Relaxed structures from a DFT study of Ga on Si's site at the perfect screw dislocation in Si (Fd-3m)

They can include metastable forms and reference structures, such as a clean host or a free molecule. Learned potentials proposed many of the starting structures, and made any amorphous part.

The defect in the dipole's cell (GaSi575), relaxed in r2SCAN:
576
Lattice="20.3435 -18.8596 1.9249 19.8426 18.8596 -1.9245 0 0 15.3992" pbc="T T T"
Si 28.892 9.812 -0.954
Si 13.283 8.966 -0.693
Si 26.656 9.071 -0.733
Si 13.278 6.61 -0.627
Si 15.502 9.773 -0.554
Si 24.411 13.01 -0.576
Si 17.763 5.877 -0.462
Si 24.442 5.924 -0.531
Si 19.982 6.682 -0.451
Si 19.973 9.04 -0.495
Si 22.195 9.844 -0.537
Si 15.501 12.132 -0.524
Si 22.188 12.204 -0.487
Si 17.719 12.934 -0.447
Si 17.79 3.522 -0.32
Si 17.698 15.291 -0.316
Si 19.91 16.105 -0.294
Si 13.568 -0.453 0.049
Si 15.732 0.363 -0.028
Si 39.058 0.385 0.006
Si 19.85 18.458 -0.047
Si 5.595 0.441 0.08
Si 28.769 0.541 0.332
Si 24.653 -3.501 0.396
Si 13.502 -2.812 0.361
Si 5.485 2.786 0.358
Si 34.532 3.485 0.395
Si 26.872 -2.69 0.533
Si 32.329 2.657 0.526
Si 11.317 -3.703 0.644
Si 7.716 3.51 0.609
Si 11.306 -6.022 0.72
Si 7.709 5.884 0.704
Si 29.145 -6.669 0.835
Si 30.017 6.666 0.849
Si 30.022 9.025 0.923
Si 9.054 -6.688 1.044
Si 9.924 6.652 1.05
Si 9.925 9.016 0.969
Si 31.364 -5.908 1.187
Si 27.762 6.01 1.18
Si 12.162 9.755 1.193
Si 25.546 9.849 1.239
Si 31.349 -3.538 1.261
Si 12.202 2.678 1.349
Si 27.755 3.693 1.254
Si 14.408 5.843 1.344
Si 25.543 12.214 1.299
Si 6.762 -2.665 1.378
Si 16.63 6.645 1.438
Si 23.325 6.706 1.404
Si 16.624 9.003 1.386
Si 23.318 9.064 1.371
Si 18.845 9.806 1.429
Si 14.379 12.913 1.391
Si 4.543 -3.486 1.498
Si 33.576 -2.796 1.524
Si 25.572 2.793 1.533
Si 14.423 3.485 1.492
Si 21.105 5.903 1.481
Si 18.837 12.163 1.472
Si 21.055 12.968 1.462
Si 10.283 -0.55 1.603
Si 18.916 2.736 1.638
Si 21.128 3.546 1.615
Si 21.027 15.323 1.602
Si 33.493 -0.446 1.808
Si 25.486 0.432 1.846
Si 23.325 -0.38 1.924
Si 2.196 0.417 1.904
Si 12.402 0.353 1.883
Si 18.987 0.385 1.904
Si 35.711 0.357 1.919
Si 16.78 -0.431 1.954
Si 6.675 -0.339 2.026
Si 19.157 -16.121 2.181
Si 21.367 -15.305 2.202
Si 21.281 -3.537 2.209
Si 16.831 -2.785 2.187
Si 21.348 -12.949 2.334
Si 19.09 -6.697 2.341
Si 14.619 -3.589 2.291
Si 23.491 -2.722 2.255
Si 35.66 2.703 2.268
Si 4.36 3.576 2.284
Si 16.887 -12.213 2.376
Si 23.566 -12.146 2.409
Si 16.879 -9.856 2.427
Si 23.567 -9.787 2.441
Si 19.099 -9.053 2.384
Si 14.631 -5.945 2.423
Si 21.308 -5.892 2.351
Si 14.668 -13.016 2.47
Si 25.793 -6.624 2.512
Si 10.152 -2.774 2.512
Si 12.414 -9.093 2.625
Si 25.786 -8.98 2.578
Si 12.416 -6.744 2.632
Si 28.043 -3.488 2.575
Si 31.16 3.486 2.559
Si 28.029 -5.857 2.7
Si 8.811 2.867 2.655
Si 31.153 5.848 2.702
Si 28.785 0.577 2.817
Si 8.709 0.562 2.931
Si 28.893 9.827 2.903
Si 7.934 -5.869 3.036
Si 11.058 5.848 3.042
Si 32.51 -6.756 3.106
Si 28.909 2.88 3.097
Si 26.66 9.078 3.147
Si 7.944 -3.499 3.154
Si 30.254 -2.768 3.209
Si 11.059 3.482 3.183
Si 13.283 6.63 3.23
Si 26.66 6.724 3.161
Si 13.278 8.991 3.165
Si 24.439 5.932 3.328
Si 15.503 9.78 3.296
Si 22.192 9.837 3.311
Si 15.496 12.138 3.327
Si 24.408 12.999 3.263
Si 34.707 -3.588 3.44
Si 17.756 5.869 3.385
Si 19.976 6.676 3.395
Si 19.97 9.034 3.352
Si 22.186 12.196 3.36
Si 17.716 12.94 3.404
Si 36.922 -2.785 3.549
Si 3.394 -2.718 3.48
Si 15.563 2.697 3.473
Si 17.779 3.512 3.525
Si 24.456 3.576 3.454
Si 17.692 15.297 3.538
Si 22.245 2.769 3.563
Si 19.904 16.108 3.561
Si 26.76 -0.334 3.718
Si 3.241 -0.377 3.819
Si 36.885 -0.43 3.788
Si 15.604 0.355 3.83
Si 22.28 0.418 3.835
Si 39.088 0.384 3.837
Si 19.838 18.459 3.831
Si 13.378 -0.459 3.931
Si 20.094 -0.401 3.861
Si 5.406 0.437 3.897
Si 32.502 0.355 3.852
Si 22.494 -16.092 4.101
Si 18.032 -15.345 4.141
Si 17.952 -3.568 4.128
Si 20.162 -2.753 4.106
Si 30.377 -0.543 4.125
Si 24.641 -3.483 4.241
Si 13.488 -2.804 4.21
Si 5.472 2.796 4.21
Si 18.009 -12.987 4.28
Si 24.687 -12.93 4.336
Si 20.228 -12.178 4.27
Si 20.223 -9.82 4.311
Si 15.755 -6.725 4.336
Si 22.441 -6.655 4.3
Si 17.973 -5.923 4.26
Si 34.52 3.485 4.253
Si 13.541 -12.241 4.439
Si 15.758 -9.083 4.368
Si 22.444 -9.014 4.352
Si 24.663 -5.846 4.395
Si 26.86 -2.662 4.358
Si 32.299 2.678 4.394
Si 26.91 -12.147 4.507
Si 13.54 -9.888 4.505
Si 26.911 -9.792 4.519
Si 11.257 -3.527 4.459
Si 7.656 3.685 4.495
Si 11.265 -5.902 4.556
Si 7.669 6.004 4.569
Si 29.148 -6.682 4.688
Si 30.02 6.653 4.692
Si 29.14 -9.041 4.765
Si 9.929 9.026 4.82
Si 30.019 9.015 4.768
Si 9.049 -6.669 4.903
Si 9.921 6.668 4.895
Si 31.401 -6.019 5.013
Si 27.8 5.894 5.038
Si 31.409 -3.698 5.081
Si 27.811 3.524 5.132
Si 12.159 9.774 5.064
Si 25.53 9.876 5.09
Si 6.771 -2.697 5.198
Si 12.212 2.647 5.227
Si 14.409 5.828 5.192
Si 16.625 9 5.235
Si 23.312 9.067 5.223
Si 25.529 12.228 5.155
Si 14.381 12.914 5.249
Si 4.549 -3.503 5.336
Si 14.432 3.466 5.347
Si 21.096 5.908 5.331
Si 16.63 6.639 5.288
Si 23.315 6.709 5.257
Si 18.848 9.804 5.278
Si 18.841 12.163 5.318
Si 21.062 12.971 5.309
Si 33.596 -2.812 5.374
Si 25.581 2.788 5.381
Si 21.038 15.329 5.448
Si 8.689 0.531 5.452
Si 18.906 2.738 5.484
Si 21.118 3.552 5.464
Si 33.659 -0.451 5.691
Si 6.57 -0.373 5.731
Si 18.963 0.385 5.734
Si 25.677 0.441 5.659
Si 16.775 -0.434 5.76
Si 23.455 -0.371 5.76
Si 2.2 0.415 5.805
Si 35.827 0.359 5.767
Si 12.298 0.322 5.878
Si 19.168 -16.124 6.028
Si 21.378 -15.313 6.049
Si 16.823 -2.785 6.029
Si 14.613 -3.594 6.137
Si 21.291 -3.528 6.063
Si 23.506 -2.714 6.114
Si 35.675 2.7 6.11
Si 4.358 3.575 6.141
Si 21.355 -12.956 6.183
Si 16.883 -12.213 6.229
Si 19.1 -9.05 6.236
Si 19.094 -6.692 6.194
Si 21.314 -5.885 6.203
Si 14.662 -13.017 6.329
Si 23.573 -12.153 6.259
Si 16.879 -9.854 6.279
Si 23.567 -9.796 6.29
Si 14.63 -5.949 6.264
Si 12.407 -9.09 6.448
Si 25.793 -9.013 6.422
Si 12.407 -6.732 6.435
Si 25.788 -6.65 6.357
Si 28.01 -3.498 6.4
Si 8.82 2.754 6.362
Si 31.126 3.478 6.438
Si 28.013 -5.865 6.543
Si 10.162 -2.884 6.505
Si 30.359 -0.578 6.646
Si 31.135 5.848 6.558
Si 28.891 9.814 6.747
Si 10.264 -0.578 6.782
Si 7.917 -5.863 6.895
Si 30.259 -2.885 6.925
Si 11.041 5.845 6.884
Si 32.503 -6.731 6.998
Si 7.914 -3.498 7.033
Si 11.027 3.477 7.005
Si 26.653 6.73 6.964
Si 13.284 8.962 7.005
Si 26.655 9.077 6.969
Si 28.912 2.763 7.072
Si 13.278 6.607 7.072
Si 15.502 9.773 7.145
Si 24.41 13.01 7.125
Si 17.762 5.877 7.238
Si 24.439 5.927 7.169
Si 19.981 6.683 7.25
Si 19.972 9.04 7.205
Si 22.194 9.844 7.164
Si 15.5 12.132 7.178
Si 22.187 12.204 7.214
Si 34.707 -3.591 7.301
Si 3.413 -2.72 7.322
Si 15.58 2.705 7.333
Si 24.453 3.571 7.3
Si 17.72 12.933 7.252
Si 36.918 -2.784 7.408
Si 22.24 2.768 7.403
Si 17.79 3.522 7.381
Si 17.698 15.29 7.386
Si 19.91 16.105 7.405
Si 32.393 0.316 7.567
Si 22.285 0.414 7.638
Si 13.567 -0.452 7.75
Si 3.373 -0.376 7.679
Si 20.079 -0.401 7.686
Si 26.659 -0.371 7.698
Si 36.876 -0.433 7.68
Si 15.731 0.363 7.674
Si 39.064 0.386 7.705
Si 19.852 18.457 7.653
Si 5.597 0.441 7.779
Si 22.49 -16.09 7.963
Si 18.041 -15.34 7.985
Si 17.944 -3.563 7.974
Si 20.155 -2.752 7.952
Si 28.777 0.539 7.962
Si 18.014 -12.985 8.127
Si 20.231 -12.179 8.115
Si 22.44 -6.661 8.15
Si 17.965 -5.921 8.109
Si 24.647 -3.501 8.094
Si 13.502 -2.812 8.062
Si 5.486 2.786 8.058
Si 34.523 3.465 8.092
Si 24.69 -12.929 8.196
Si 20.224 -9.822 8.159
Si 15.751 -9.083 8.219
Si 22.445 -9.018 8.2
Si 15.746 -6.724 8.186
Si 24.662 -5.86 8.242
Si 26.868 -2.695 8.236
Si 32.304 2.643 8.218
Si 13.525 -12.233 8.292
Si 11.317 -3.702 8.345
Si 7.716 3.51 8.308
Si 26.904 -12.128 8.405
Si 13.524 -9.868 8.353
Si 26.909 -9.777 8.396
Si 11.306 -6.021 8.421
Si 7.709 5.884 8.403
Si 29.145 -6.67 8.535
Si 29.144 -9.033 8.616
Si 30.017 6.666 8.55
Si 30.022 9.026 8.624
Si 9.053 -6.686 8.745
Si 9.924 6.653 8.749
Si 9.925 9.016 8.668
Si 31.363 -5.907 8.877
Si 27.757 3.683 8.95
Si 27.764 6.003 8.873
Si 12.162 9.755 8.886
Si 25.546 9.851 8.942
Si 31.352 -3.535 8.97
Si 12.201 2.678 9.05
Si 14.408 5.844 9.044
Si 25.543 12.215 9.001
Si 6.762 -2.664 9.078
Si 16.63 6.645 9.138
Si 23.325 6.707 9.106
Si 16.624 9.003 9.087
Si 23.318 9.065 9.072
Si 18.845 9.806 9.129
Si 14.377 12.916 9.091
Si 4.543 -3.486 9.199
Si 33.582 -2.803 9.227
Si 25.571 2.792 9.229
Si 14.422 3.485 9.193
Si 21.105 5.904 9.181
Si 18.836 12.163 9.172
Si 21.054 12.968 9.162
Si 10.282 -0.55 9.303
Si 18.917 2.737 9.339
Si 21.129 3.547 9.317
Si 21.027 15.323 9.303
Si 33.481 -0.457 9.514
Si 25.506 0.432 9.543
Si 23.34 -0.38 9.617
Si 2.198 0.417 9.604
Si 12.401 0.354 9.584
Si 18.987 0.385 9.607
Si 35.704 0.355 9.606
Si 16.781 -0.431 9.656
Si 6.675 -0.339 9.727
Si 19.158 -16.122 9.882
Si 21.368 -15.305 9.902
Si 21.282 -3.537 9.909
Si 16.831 -2.785 9.888
Si 21.348 -12.95 10.034
Si 19.089 -6.699 10.04
Si 14.619 -3.589 9.992
Si 23.493 -2.723 9.957
Si 35.655 2.699 9.969
Si 4.36 3.575 9.984
Si 16.88 -12.222 10.075
Si 23.566 -12.146 10.109
Si 16.875 -9.862 10.127
Si 23.566 -9.788 10.141
Si 19.096 -9.057 10.084
Si 14.631 -5.945 10.123
Si 21.308 -5.893 10.05
Si 14.657 -13.03 10.168
Si 25.793 -6.627 10.212
Si 10.152 -2.774 10.212
Si 12.414 -9.093 10.326
Si 25.785 -8.982 10.278
Si 12.416 -6.744 10.332
Si 28.047 -3.494 10.277
Si 31.156 3.474 10.265
Si 28.028 -5.86 10.4
Si 8.811 2.868 10.355
Si 31.153 5.84 10.401
Si 28.819 0.55 10.464
Si 8.708 0.563 10.631
Si 28.894 9.826 10.603
Si 7.934 -5.868 10.736
Si 11.057 5.851 10.742
Si 32.509 -6.756 10.8
Si 28.909 2.852 10.785
Si 26.663 9.071 10.845
Si 7.944 -3.498 10.854
Si 30.255 -2.766 10.904
Si 11.059 3.484 10.883
Si 13.282 6.634 10.929
Si 26.666 6.714 10.861
Si 13.276 8.996 10.863
Si 24.442 5.93 11.028
Si 15.502 9.782 10.996
Si 22.192 9.838 11.011
Si 15.494 12.139 11.027
Si 24.407 13 10.964
Si 17.756 5.87 11.085
Si 19.976 6.676 11.096
Si 19.97 9.034 11.052
Si 22.186 12.196 11.061
Si 17.713 12.941 11.104
Si 34.703 -3.586 11.153
Si 36.919 -2.786 11.249
Si 3.393 -2.717 11.18
Si 15.563 2.698 11.174
Si 17.779 3.512 11.226
Si 24.462 3.575 11.156
Si 17.69 15.299 11.238
Si 22.25 2.767 11.262
Si 19.902 16.108 11.261
Si 26.788 -0.339 11.406
Si 3.241 -0.377 11.52
Si 36.877 -0.431 11.484
Si 15.603 0.355 11.531
Si 22.296 0.416 11.533
Si 39.082 0.383 11.531
Si 19.831 18.459 11.528
Si 13.378 -0.459 11.631
Si 20.105 -0.401 11.559
Si 32.483 0.338 11.551
Si 5.405 0.437 11.598
Si 22.494 -16.093 11.801
Si 18.028 -15.347 11.84
Si 17.954 -3.568 11.827
Si 20.165 -2.753 11.806
Si 30.358 -0.555 11.81
Si 24.648 -3.484 11.941
Si 13.488 -2.804 11.91
Si 5.472 2.796 11.91
Si 18.007 -12.99 11.98
Si 24.687 -12.931 12.036
Si 20.226 -12.18 11.969
Si 20.221 -9.822 12.01
Si 15.756 -6.727 12.035
Si 22.441 -6.656 11.999
Si 17.974 -5.924 11.959
Si 34.512 3.477 11.955
Si 13.539 -12.247 12.139
Si 15.757 -9.085 12.068
Si 22.443 -9.016 12.052
Si 24.663 -5.849 12.095
Si 26.869 -2.668 12.063
Si 32.294 2.662 12.1
Si 26.909 -12.148 12.206
Si 13.539 -9.892 12.204
Si 26.911 -9.794 12.219
Si 11.257 -3.527 12.159
Si 7.656 3.686 12.195
Si 11.265 -5.903 12.256
Si 7.669 6.005 12.269
Si 29.148 -6.683 12.39
Si 30.023 6.645 12.393
Si 29.139 -9.041 12.464
Si 9.929 9.028 12.52
Si 30.02 9.009 12.467
Si 9.05 -6.67 12.603
Si 9.92 6.67 12.595
Si 31.403 -6.022 12.705
Si 27.807 5.876 12.736
Si 31.403 -3.707 12.784
Si 27.822 3.5 12.839
Si 12.158 9.779 12.765
Si 25.532 9.872 12.788
Si 6.771 -2.696 12.898
Si 12.212 2.649 12.927
Si 14.408 5.832 12.891
Si 16.625 9.001 12.934
Si 23.313 9.066 12.922
Si 25.53 12.226 12.853
Si 14.378 12.917 12.949
Si 4.549 -3.502 13.036
Si 14.431 3.468 13.046
Si 21.098 5.907 13.03
Si 16.63 6.64 12.988
Si 23.317 6.708 12.956
Si 18.847 9.805 12.977
Si 18.841 12.164 13.018
Si 21.061 12.972 13.009
Si 33.583 -2.8 13.08
Si 25.587 2.783 13.081
Si 21.037 15.329 13.147
Si 8.688 0.532 13.152
Si 18.909 2.737 13.183
Si 21.121 3.551 13.163
Si 6.57 -0.372 13.431
Si 33.645 -0.437 13.408
Si 18.968 0.384 13.43
Si 25.705 0.439 13.359
Si 16.778 -0.434 13.457
Si 23.476 -0.372 13.459
Si 2.195 0.415 13.504
Si 35.818 0.357 13.461
Si 12.298 0.323 13.577
Si 19.164 -16.126 13.726
Si 21.375 -15.315 13.747
Si 16.824 -2.785 13.728
Si 14.614 -3.594 13.836
Si 21.295 -3.527 13.763
Si 23.513 -2.715 13.814
Si 35.674 2.699 13.812
Si 4.356 3.575 13.84
Si 21.352 -12.959 13.882
Si 16.881 -12.215 13.928
Si 19.099 -9.051 13.936
Si 19.095 -6.693 13.893
Si 21.315 -5.885 13.902
Si 14.66 -13.023 14.029
Si 23.57 -12.157 13.958
Si 16.878 -9.856 13.979
Si 23.563 -9.802 13.99
Si 14.63 -5.95 13.963
Si 12.407 -9.093 14.148
Si 25.787 -9.021 14.122
Si 12.407 -6.734 14.134
Si 25.782 -6.663 14.056
Si 28.014 -3.519 14.105
Si 8.82 2.755 14.062
Si 31.123 3.463 14.148
Si 27.999 -5.876 14.243
Si 10.162 -2.884 14.205
Si 31.136 5.835 14.26
Ga 30.344 -0.576 14.352
Si 10.264 -0.578 14.481
Si 7.917 -5.864 14.594
Si 30.25 -2.916 14.623
Si 11.041 5.846 14.584
Si 32.5 -6.726 14.699
Si 7.914 -3.498 14.732
Si 11.027 3.478 14.705
Si 26.658 6.722 14.661
Si 28.908 2.75 14.797
Si 34.702 -3.587 14.999
Si 3.412 -2.719 15.022
Si 15.58 2.705 15.032
Si 24.457 3.568 15
Si 36.914 -2.783 15.109
Si 22.243 2.766 15.102
Si 32.4 0.342 15.296
Si 22.291 0.412 15.333
Si 3.37 -0.375 15.378
Si 20.084 -0.401 15.383
Si 26.665 -0.36 15.419
Si 36.868 -0.431 15.378
Si 22.488 -16.091 15.662
Si 18.038 -15.34 15.684
Si 17.945 -3.563 15.673
Si 20.156 -2.753 15.65
Si 18.014 -12.985 15.826
Si 20.231 -12.179 15.814
Si 22.44 -6.661 15.85
Si 17.966 -5.92 15.808
Si 24.689 -12.929 15.895
Si 20.224 -9.822 15.858
Si 15.751 -9.083 15.919
Si 22.444 -9.018 15.9
Si 15.746 -6.724 15.886
Si 24.661 -5.861 15.941
Si 13.524 -12.236 15.993
Si 26.904 -12.128 16.105
Si 13.524 -9.87 16.052
Si 26.908 -9.778 16.096
Si 29.143 -9.032 16.317
